Calculations on orthorhombic WO$_{3}$ in Ama2 (with the lattice vectors of CrO$_{3}$) with PBE+D3(BJ) yield a mean nearest-neighbor separation of 1.766 angstrom and an average distance from the W site to its 4 nearest neighbors of 1.802 angstrom. With GGA-PBEsol, we obtain for a sheet of InS (+3.2% uniaxial strain in its plane, at right angles to a shortest lattice vector, other dimensions held) a mean nearest-neighbor separation of 2.528 angstrom, a thickness d from the bottommost to the topmost atom of 5.088 angstrom, a shortest center-to-vertex distance in the S coordination polyhedron of 2.528 angstrom and a maximum first-shell S–neighbour separation r$_{max}$ of 2.542 angstrom.